DFT results

| Crystal | System | Functional | Remark | Quadrupole coupling C_Q of ⁶⁷Zn [MHz] | Field-gradient asymmetry η |
|---|---|---|---|---|---|
| amorphous InGaZnO4 of low density (5.24 g/cm³) | Zn atom (bonded to 4 O; 2.47 Å from the defect) at interstitial H (charge -1; as a hydroxyl; nearest metals Zn at 2.5 Å, In at 2.7 Å, In at 2.7 Å, Zn at 3.1 Å and In at 3.3 Å) | r²SCAN | such values missed their lab check; a learned potential made the glass; it may ionize in a larger cell; metals trap two of the electrons, and in HSE06 such forms are almost never as stable as charge +1; includes a lasting rearrangement of the glass | 16.1 | 0.66 |